Computed values

Pd3PtGe2Si2 in Pm, No. 6 by GGA-PBE -> theoretical density 9.334 g/cc, average nearest-neighbour interatomic distance 2.475 Å, lattice parameter a 5.698 Å, lattice parameter b 3.600 Å, unit-cell edge length c 6.207 Å, conventional unit cell angle β 90.25 deg
PdPtCl4 in Pc, No. 7 by GGA-PBEsol -> theoretical density 5.080 g/cc, average nearest-neighbour interatomic distance 2.290 Å, lattice parameter a 5.693 Å, lattice parameter b 8.314 Å, unit-cell edge length c 6.222 Å, conventional unit cell angle β 100.2 deg
CeZnCuO4 in I4mm, No. 107 by r²SCAN -> theoretical density 6.579 g/cc, average nearest-neighbour interatomic distance 2.034 Å, lattice parameter a 3.835 Å, unit-cell edge length c 11.43 Å, average nearest-neighbor distance at the 8-coordinate Zn site 2.497 Å
NiCu in Pm-3m, No. 221 by GGA-PBEsol -> theoretical density 9.373 g/cc, average nearest-neighbour interatomic distance 2.414 Å, lattice parameter a 2.787 Å, closest interatomic contact involving nickel 2.414 Å